Computed values

monoclinic ordered Hf0.5Zr0.5CoB3 (space group No. 12) was studied in r²SCAN+rVV10, where its density of states within about 0.4 eV of the Fermi level equals 0.217 states/eV per atom.

Within PBEsol, TiMnO4 (space group P21/c) is found to have a largest spin moment on one atom of 2.263 μB.

tetragonal ordered Ba0.5Ca0.5SnO3 (space group No. 123) was studied in rigid-ion Morse (force field) (remark: without LO-TO splitting), where its highest zone-center phonon equals 790 cm⁻¹.

Within PET-OMat-S (machine-learned potential), triclinic Ta3Au3Zn3Al2Ga (space group No. 2) is found to have a volume of 16.3 Å³ per atom.